| formula | case | functional | remark | result |
|---|---|---|---|---|
| amorphous Si3N4 with 4.3 NH2 and 4.3 NH per nm² | MoO2Cl2 adsorbed on a full inhibitor layer of pivalic acid (bound by tBuCOOH + NH2* → C5H9O2* + NH3; 3.4 per nm²), less one molecule per cell,, 1.16 nm² cell | transition-state theory on rev-vdW-DF2//r2SCAN+rVV10 | not checked against measurements; one patch of a glass that a learned potential made; the slab has a lower form; with estimated vibrations | activation energy of non-dissociative desorption at 400 °C (Arrhenius) 0.81 eV; log10 of the rate coefficient for molecular desorption in s⁻¹ at 250 °C 11.1; log10 of the rate coefficient for molecular desorption in s⁻¹ at 400 °C 12.9 |
| amorphous Al$_{2}$O$_{3}$ with 7.2 OH/nm² | HfCl4 adsorbed on a full inhibitor layer of (dimethylamino)trimethylsilane (bound by SiMe3(NMe2) + H* → SiC3H9* + C2H7N; 2.7 per nm²), less one molecule per cell,, 1.11 nm² supercell | transition-state theory on optB88-vdW//r2SCAN+rVV10 | not checked against measurements; one patch of a glass that a learned potential made; the slab has a lower form; with estimated vibrations | activation energy of non-dissociative desorption at 250 °C (Arrhenius) 1.89 eV; log10 of the rate coefficient for molecular desorption in s⁻¹ at 150 °C -4.1; log10 of the rate coefficient for molecular desorption in s⁻¹ at 250 °C 0.2; log10 of the rate coefficient for molecular desorption in s⁻¹ at 350 °C 3.1 |
| clean (0001) facet of Ru | HfCl4 adsorbed on a full inhibitor layer of 2,2,6,6-tetramethyl-3,5-heptanedione (enol) (bound by Hthd → C11H19O2* + ½ H2; 1.9 per nm²), 1.57 nm² supercell | transition-state theory on r2SCAN+rVV10 | not checked against measurements; with estimated vibrations | activation energy of non-dissociative desorption at 250 °C (Arrhenius) 0.40 eV; log10 of the attempt frequency for molecular desorption in s⁻¹ at 250 °C 16.5; log10 of the rate coefficient for molecular desorption in s⁻¹ at 150 °C 11.6; log10 of the rate coefficient for molecular desorption in s⁻¹ at 250 °C 12.6 |
| clean (110) facet of W | ZrCl4 adsorbed on a full inhibitor layer of (dimethylamino)trimethylsilane (bound by SiMe3(NMe2) → SiC5H14N* + ½ H2; 2.0 per nm²), 1.48 nm² supercell | transition-state theory on rev-vdW-DF2//r2SCAN+rVV10 | not checked against measurements; the inhibitors move aside, over an unknown barrier; with estimated vibrations | activation energy of non-dissociative desorption at 250 °C (Arrhenius) 1.36 eV; log10 of the rate coefficient for molecular desorption in s⁻¹ at 150 °C 1.5; log10 of the rate coefficient for molecular desorption in s⁻¹ at 250 °C 4.6; log10 of the rate coefficient for molecular desorption in s⁻¹ at 350 °C 6.7 |
| amorphous SiO2 with 4.1 OH per nm² | hexanethiol adsorbed, 1.45 nm² cell | transition-state theory on ωB97M-V//r2SCAN+rVV10 | not checked against measurements; one patch of a glass that a learned potential made; the slab has a lower form | activation energy of non-dissociative desorption at 250 °C (Arrhenius) 0.93 eV; log10 of the rate coefficient for molecular desorption in s⁻¹ at 150 °C 6.8; log10 of the rate coefficient for molecular desorption in s⁻¹ at 250 °C 8.9; log10 of the rate coefficient for molecular desorption in s⁻¹ at 350 °C 10.4; log10 of the rate coefficient for molecular desorption in s⁻¹ at 450 °C 11.4 |
| bare TiN(100) surface | TiCl4 adsorbed on a full inhibitor layer of aniline (bound by aniline → C6H6N* + ½ H2; 4.5 per nm²), less one molecule per cell,, 1.78 nm² supercell | transition-state theory on optB88-vdW//r2SCAN+rVV10 | not checked against measurements; with estimated vibrations | activation energy of non-dissociative desorption at 250 °C (Arrhenius) 2.53 eV; log10 of the rate coefficient for molecular desorption in s⁻¹ at 150 °C -11.9; log10 of the rate coefficient for molecular desorption in s⁻¹ at 250 °C -6.2; log10 of the rate coefficient for molecular desorption in s⁻¹ at 350 °C -2.3 |
| amorphous HfO$_{2}$ with 6.7 OH/nm² | HfCl4 adsorbed on a full inhibitor layer of butanethiol (bound by BuSH + OH* → C4H9S* + H2O; 3.3 per nm²), less one molecule per cell,, 1.19 nm² supercell | transition-state theory on ωB97M-V//r2SCAN+rVV10 | not checked against measurements; one patch of a glass that a learned potential made; with estimated vibrations | activation energy of non-dissociative desorption at 250 °C (Arrhenius) 1.79 eV; log10 of the rate coefficient for molecular desorption in s⁻¹ at 150 °C -4.2; log10 of the rate coefficient for molecular desorption in s⁻¹ at 250 °C -0.1; log10 of the rate coefficient for molecular desorption in s⁻¹ at 350 °C 2.6 |
| bare Mo(110) | HfCl4 adsorbed on a full inhibitor layer of acetylacetone (enol) (bound by Hacac → C5H7O2* + ½ H2; 3.3 per nm²), less one molecule per cell,, 1.54 nm² cell | transition-state theory on rev-vdW-DF2//r2SCAN+rVV10 | not checked against measurements; with estimated vibrations | activation energy of non-dissociative desorption at 250 °C (Arrhenius) 1.14 eV; log10 of the rate coefficient for molecular desorption in s⁻¹ at 150 °C 3.5; log10 of the rate coefficient for molecular desorption in s⁻¹ at 250 °C 6.1; log10 of the rate coefficient for molecular desorption in s⁻¹ at 350 °C 7.8 |